Computed values

Task: estimate the DFT (r2SCAN) result for Mg₂SnGeN₄ in Pmn2₁, orthorhombic.
Answer: highest infrared-active longitudinal optical mode frequency 773 1/cm